We ran r2SCAN on SnBi [I-4m2] (+2.4% biaxial strain in the (100) plane) (remark: doubtful) and found that its total energy per atom referenced to zero strain is 6.916 meV atom⁻¹. We ran PBE on ordered Mg0.5Zn0.5O [#156] (ordering with P3m1 symmetry, 17% of pairs unlike) and found that its calculated band gap is 1.44 eV. Experimentally, Mg0.5Zn0.5O (alloy) has a band gap of 4.5 eV (film, metastable solid solution). We ran optB88-vdW on Y4Bi3Sb [#221] (strained +4.5% in shear between [110] and [001]) (remark: doubtful) and found that its total energy per atom referenced to zero strain is 3.071 meV atom⁻¹. When BaSrPI [R3m] is calculated with PBE, the calculated band gap is 1.55 eV.